[PET-MAD-S 1.6 (machine-learned potential)] yttrium nitride (space group No. 194), shear strain of +4.5% between the [11̄00] and [112̄0] directions: strain energy = 2.248 meV atom⁻¹, tangential stress = 0.951 GPa